Calculated properties

Task: estimate the PBEsol result for Pd-site Pt in SrPdAuGa$_2$ (Cmme, no. 67) (1 of 6 replaced).
Answer: unit-cell edge length a 6.160 Å, unit cell dimension b 6.187 Å, c-axis lattice parameter 10.59 Å, average bond length at the dopant site (4 nearest neighbors) 2.507 Å and ΔV$_{atom}$/V$_{atom}$ -0.073 %